| compound | symmetry | theory | remark | ΔEf [eV atom⁻¹] |
|---|---|---|---|---|
| monoclinic HfTaS2Se2 | Cm | HSE06+D3(BJ) | doubtful: it includes the strain energy of another functional's geometry | -1.33 |
| tetragonal BaCa2Mg | P4/mmm | PET-OMAD-S (machine-learned potential) | - | -0.01 |
| tetragonal LaCo2SiP | I4mm | r2SCAN meta-GGA | - | -0.85 |
| rhombohedral SrMg2Ag2Sn2 | R-3m | HSE06 hybrid DFT | doubtful: it includes the strain energy of another functional's geometry | -0.39 |